{"compound": "B–Cl bond cleavage in adsorbed BCl on Mo(110), leaving B* and Cl*", "method": "rev-vdW-DF2", "remark": "not checked against measurements", "Δ_rE for separately adsorbed species [eV]": -0.71}
{"compound": "Ru(C2H5) + O → Ru(CH3CH) + OH reaction with all species adsorbed on Ru(0001)", "method": "rev-vdW-DF2", "remark": "this method puts whole depositions too far uphill", "Δ_rE for separately adsorbed species [eV]": 0.55}